Computed values

Crystal; Space group; Case; Functional; Ionization potential (IP) [eV]
Y4LaN5 (11-20) surface; R-3m, no. 166; 3.5 Å film; HSE06+D3(BJ)-ATM; 2.96
PbBi2Te4; -; sheet; PBE; 5.41